DFT results

According to HSE06, the Mg_Zr–C_O complex in baddeleyite (zirconia) (charge +1, spin 1/2, on the O site with 3 Zr at a mean 2.09 Å, about C1 symmetry, nucleus: Zr with 6 O at 2.02 to 2.33 Å and 1 C at 2.36 Å, 2.36 Å from the atom with the most spin) (remark: this charge is never the stable one) has a ⁹¹Zr nuclear quadrupole coupling constant (NQCC) of 35.4 MHz, a quadrupole asymmetry parameter of 0.56, a Voronoi spin population of the atom of 0.094 electrons, an integrated s spin density inside the atomic PAW sphere of 0.009 electrons, a site-projected net spin of p character (PAW sphere) of 0.003 electrons and a d-orbital spin population in the atom's PAW sphere of 0.066 electrons.

At the r2SCAN on HSE06 geometries level, the Sr_Hf–C_O complex in HZO (HfZrO₄) [#7] (polar orthorhombic phase, Hf and Zr in alternate (001) planes, charge +1, spin 1/2, on the O site with 2 Hf and 2 Zr at a mean 2.19 Å, about C1 symmetry, nucleus: Zr with 6 O at 2.03 to 2.31 Å and 1 C at 2.28 Å, 2.28 Å from the atom with the most spin) (remark: this charge is never the stable one) shows a ⁹¹Zr nuclear quadrupole coupling constant (NQCC) of 62.7 MHz and a Voronoi spin population of the atom of 0.093 electrons.